Calculated properties

With PBE, we obtain for orthorhombic Cu$_{3}$SiS$_{4}$ [Pmn2$_{1}$] a cell volume per atom of 17.9 Å3/atom.
With r2SCAN, we obtain for orthorhombic Fe$_{3}$Se$_{5}$S [Pmn2$_{1}$] a formation energy from the elements of -0.32 eV atom⁻¹.
Calculations on LiCdInF6 [P-31c] with r2SCAN yield a density of 4.93 g/cm3, an energy relative to competing phases of 90 meV per atom and an atomization energy per atom of 3.85 eV atom⁻¹.
Calculations on tetragonal CaO$_{4}$ [I4$_{1}$/amd] with r2SCAN yield a density of 2.45 g/cm3, an energy relative to competing phases of 125 meV per atom and an atomization energy per atom of 3.87 eV atom⁻¹.
Calculations on tetragonal copper oxide (CuO) [P4$_{2}$/mmc] with r2SCAN yield a formation energy from the elements of -0.77 eV atom⁻¹. Measurements on CuO (monoclinic, C2/c) find a formation enthalpy of -155.2 kJ/mol (298 K).
Calculations on rhombohedral manganese nickel germanide (Mn$_{2}$Ni$_{3}$Ge) [R$\bar{3}$m] with r2SCAN yield a density of 7.92 g/cm3, an atomization energy per atom of 4.35 eV atom⁻¹ and a total DOS at the Fermi energy of 0.62 per eV per atom.
With r2SCAN, we obtain for orthorhombic TcRbClF$_{4}$ [Ima2] a density of 3.46 g/cm3 and an atomization energy per atom of 4.11 eV atom⁻¹.
With PBE, we obtain for monoclinic rubidium thorium oxide (Rb$_{2}$ThO$_{3}$) [C2/m] a cell volume per atom of 20.8 Å3/atom.